Computed values

Task: estimate the r²SCAN molecular dynamics result for the recoil ejection of GeO from the surface of p(2×2)-reconstructed Ge(100) slab (initially adsorbate-free, tilted dimers) with O added at a surface density of 18.8 nm⁻² (GeO with its shared ligands kicked outward normal to the surface, its Ge bonded to 3 surface O atoms and its O atoms making 1 bonds to surface Ge, Ge 1.11 Å under the uppermost atom, 1.28 nm², 0 K) (remark: not checked against measurements).
Answer: estimated asymptotic outward kinetic energy of GeO2 for an initial recoil energy of 18.21 eV 0.10 eV and estimated asymptotic outward kinetic energy of GeO2 for an initial recoil energy of 20.05 eV 3.43 eV

Task: estimate the HSE06 on r²SCAN+rVV10 geometries result for wurtzite-type AlN with strontium substituted on 12.5% and zirconium on 12.5% of the cation sites (σ = 0, Al36Sr6Zr6N48 SQS (one configuration), homogeneous P reversal, wurtzite → h-BN-like → inverted wurtzite) (remark: not checked against measurements).
Answer: ferroelectric switching barrier 203.7 meV per formula unit